DFT results

With r2SCAN+rVV10, we obtain for a neutral Ga vacancy (V_Ga) in CuGa3As2Te2 in P-4m2 a vacancy-induced change in total magnetic moment of 0.00 μ_B.

Calculations on cubic In2Ge2O7(100) surface with r2SCAN yield an E_vac − E_VBM of 7.03 eV.

With r2SCAN+rVV10, we obtain for a neutral Cu vacancy (V_Cu) in AgCuCdSiTeSe3 in P1 (copper chemical potential at its upper limit) a defect formation energy of 0.11 eV.

With RPBE, we obtain for the (012) surface of ScHf3Si4 in Pm (remark: on the HfSi side of (012), next to Hf and Si) a RPBE energy of N2 fragments coadsorbed on neighboring sites of -0.70 eV.